DFT results

We ran r2SCAN meta-GGA on Rh interstitial in a-Ta50N32O18 (starting positions at the largest voids, after relaxation, mean over sites) (remark: this method missed its lab check; a learned potential made the glass; the glass settled further at some sites; other atoms move most in some hops; single hops understate the barrier to diffusion) and found that its barrier of the easiest single hop is 1.88 eV and its solution energy at the easiest hop's saddle (against bulk Rh) is 1.72 eV.

When Ir interstitial in a-W2C (starting positions at the largest voids, after relaxation, mean over sites) is calculated with RPBE on r2SCAN geometries (remark: the same calculation in r2SCAN missed its lab check; a learned potential made the glass; the glass settled further at some sites; other atoms move most in some hops; single hops understate the barrier to diffusion), the barrier of the easiest single hop is 1.86 eV and the solution energy at the easiest hop's saddle (against bulk Ir) is 2.38 eV.

We ran r2SCAN meta-GGA on an extra Ta atom in amorphous Ru37Ta37N26 (relaxed from the largest voids, mean over sites) (remark: this method missed its lab check; a learned potential made the glass; single hops understate the barrier to diffusion) and found that its barrier of the easiest single hop is 2.04 eV and its solution energy at the easiest hop's saddle (against bulk Ta) is 2.28 eV.

We ran PBEsol on r2SCAN geometries on an extra Sn atom in amorphous TiN (relaxed from the largest voids, mean over sites) (remark: the same calculation in r2SCAN missed its lab check; a learned potential made the glass; the glass settled further at some sites; single hops understate the barrier to diffusion) and found that its barrier of the easiest single hop is 2.15 eV and its solution energy at the easiest hop's saddle (against bulk Sn) is 3.17 eV.

We ran r2SCAN meta-GGA on an extra Nb atom in amorphous TiN (relaxed from the largest voids, mean over sites) (remark: this method missed its lab check; a learned potential made the glass; other atoms move most in some hops; some hops don't start from their lowest state; the glass settled further at some sites; single hops understate the barrier to diffusion) and found that its barrier of the easiest single hop is 1.99 eV and its solution energy at the easiest hop's saddle (against bulk Nb) is 1.76 eV.

When an extra Al atom in amorphous Ti42C17N41 (relaxed from the largest voids, mean over sites) is calculated with RPBE on r2SCAN geometries (remark: the same calculation in r2SCAN missed its lab check; a learned potential made the glass; some hops end in hardly any well; single hops understate the barrier to diffusion), the barrier of the easiest single hop is 1.26 eV and the solution energy at the easiest hop's saddle (against bulk Al) is 0.70 eV.

We ran RPBE on r2SCAN geometries on Ti interstitial in a-Ti35Al15N50 (starting positions at the largest voids, after relaxation, mean over sites) (remark: the same calculation in r2SCAN missed its lab check; a learned potential made the glass; the glass settled further at some sites; some hops end in hardly any well; some hops don't start from their lowest state; single hops understate the barrier to diffusion) and found that its barrier of the easiest single hop is 1.86 eV and its solution energy at the easiest hop's saddle (against bulk Ti) is 0.96 eV.

When Au interstitial in a-TiSi (starting positions at the largest voids, after relaxation, mean over sites) is calculated with RPBE on r2SCAN geometries (remark: the same calculation in r2SCAN missed its lab check; a learned potential made the glass; single hops understate the barrier to diffusion), the barrier of the easiest single hop is 0.88 eV and the solution energy at the easiest hop's saddle (against bulk Au) is 1.37 eV.